Computed values

[r2SCAN meta-GGA] MgAg2TiSe4 (I-4), (100) surface, 11.8 Å film: VBM depth below vacuum = 6.14 eV
[HISS] CoOsF6 (R-3), (11-20) surface, 5.2 Å film: VBM depth below vacuum = 9.34 eV
[DFT (PBEsol)] Sc2S2Te(010) slab (Immm), 10.1 Å thick layer: VBM depth below vacuum = 5.48 eV
[HSE06 hybrid DFT] RaO, (11-20) film, about 12 Å thick, with Sr for the outermost Ra: VBM depth below vacuum = 3.19 eV